First-principles data

With DFT (r2SCAN), we obtain for NiPdGa (#129) a 450 nm reflectance of 48 %, a 550 nm reflectance of 49 %, a 633 nm reflectance of 55 % and a 650 nm reflectance of 56 %.
Calculations on Ti2Ta3Mo4 (#164) with DFT (r2SCAN) yield a 450 nm reflectance of 53 %, a 550 nm reflectance of 54 %, a 633 nm reflectance of 56 % and a 650 nm reflectance of 57 %.
Calculations on KTl2Sb (#63) with r²SCAN+rVV10 yield a 450 nm reflectance of 56 %, a 550 nm reflectance of 49 %, a 633 nm reflectance of 45 % and a 650 nm reflectance of 44 %.
Calculations on LaCu2GaSi (I4mm) with DFT (r2SCAN) yield a 450 nm reflectance of 44 %, a 550 nm reflectance of 45 %, a 633 nm reflectance of 51 % and a 650 nm reflectance of 52 %.
With r²SCAN+rVV10, we obtain for In4SnTe5 (#139) a 450 nm reflectance of 59 %, a 550 nm reflectance of 53 %, a 633 nm reflectance of 42 % and a 650 nm reflectance of 39 %.
With DFT (r2SCAN), we obtain for Ta6Ga5 (P63/mmc) a 450 nm reflectance of 47 %, a 550 nm reflectance of 51 %, a 633 nm reflectance of 53 % and a 650 nm reflectance of 53 %.
With DFT (r2SCAN), we obtain for Ag12ZnSn3 (#123) a 450 nm reflectance of 59 %, a 550 nm reflectance of 75 %, a 633 nm reflectance of 86 % and a 650 nm reflectance of 87 %.
With DFT (r2SCAN), we obtain for La3Pt3Si7 (#38) a 450 nm reflectance of 49 %, a 550 nm reflectance of 52 %, a 633 nm reflectance of 52 % and a 650 nm reflectance of 52 %.
Calculations on ZrCu3 (Pmmn) with DFT (r2SCAN) yield a 450 nm reflectance of 52 %, a 550 nm reflectance of 48 %, a 633 nm reflectance of 52 % and a 650 nm reflectance of 52 %.
With r²SCAN+rVV10, we obtain for CaCuBi (#194) a 450 nm reflectance of 54 %, a 550 nm reflectance of 59 %, a 633 nm reflectance of 55 % and a 650 nm reflectance of 55 %.
Calculations on AuGaGe (#216) with DFT (r2SCAN) yield a 450 nm reflectance of 72 %, a 550 nm reflectance of 70 %, a 633 nm reflectance of 64 % and a 650 nm reflectance of 63 %.
Calculations on Ba3PdIn3Sn2 (#189) with DFT (r2SCAN) yield a 450 nm reflectance of 50 %, a 550 nm reflectance of 49 %, a 633 nm reflectance of 54 % and a 650 nm reflectance of 56 %.
Calculations on TiW3P4 (Pm) with DFT (r2SCAN) yield a 450 nm reflectance of 45 %, a 550 nm reflectance of 50 %, a 633 nm reflectance of 54 % and a 650 nm reflectance of 54 %.
Calculations on Ca3Pd6In2 (#229) with DFT (r2SCAN) yield a 450 nm reflectance of 43 %, a 550 nm reflectance of 55 %, a 633 nm reflectance of 58 % and a 650 nm reflectance of 57 %.
Calculations on Nb2RhZn (#123) with DFT (r2SCAN) yield a 450 nm reflectance of 54 %, a 550 nm reflectance of 63 %, a 633 nm reflectance of 70 % and a 650 nm reflectance of 71 %.
With DFT (r2SCAN), we obtain for WP2 (C2/m) a 450 nm reflectance of 44 %, a 550 nm reflectance of 45 %, a 633 nm reflectance of 42 % and a 650 nm reflectance of 41 %.